First-principles data

HfOHCl (space group Pmm2) was studied in BLYP, where its density of states N(E) averaged over approximately EF ± 0.2 eV equals 0.627 states/eV per atom and its avg. Fermi velocity vF equals 2.306 10⁵ m/s.
Ta2Br (space group C2/m) (lattice fixed to that of Ta2Cl) was studied in DFT-LDA, where its density of states N(E) averaged over approximately EF ± 0.2 eV equals 0.669 states/eV per atom and its avg. Fermi velocity vF equals 4.198 10⁵ m/s.